DFT results

Q: What does r2SCAN with half a core hole give for an O atom (neighbours Zn at 1.85 Å (which has 3 O), Ga at 1.90 Å (5 O), Ga at 1.95 Å (4 O); 3.53 Å from the defect) at an O vacancy (charge 0; the missing O was bonded to 1 In, 1 Ga and 1 Zn; nearest metals Ga at 1.5 Å, In at 1.9 Å, Zn at 3.0 Å, Zn at 3.4 Å and Zn at 3.7 Å) in underdense amorphous InGaZnO4 of density 5.24 g/cm³ (broadened by 1 eV, energy scale aligned to the experimental peak of ZnO) (remark: such values missed their lab check; a learned potential made the glass)?
A: The onset of the O K-edge absorption (where the cross-section reaches 0.25 Mb) is 532.08 eV, the centroid of the O K-edge absorption (over 528 to 548 eV) is 539.08 eV, the peak energy of the O K-edge absorption (1st of 4 peaks) is 535.5 eV, the peak energy of the O K-edge absorption (2nd of 4 peaks) is 539.1 eV, the peak energy of the O K-edge absorption (3rd of 4 peaks) is 544.0 eV and the peak energy of the O K-edge absorption (4th of 4 peaks) is 546.4 eV.